DFT results

| formula | symmetry | method | ΔEf [eV per atom] |
|---|---|---|---|
| NaCu2P | P4/nmm | r2SCAN | -0.31 |
| ReBe4Ge | F-43m | PBEsol | -0.04 |
| BaMg3SiN4 | I41/a | r2SCAN | -1.13 |
| Hg2GeF6 | P-1 | r2SCAN | -2.10 |